Formula  Space group  Functional  Heat of formation [eV per atom]
ZnCd2Te2S  Cmc21, no. 36  r²SCAN+rVV10  -0.61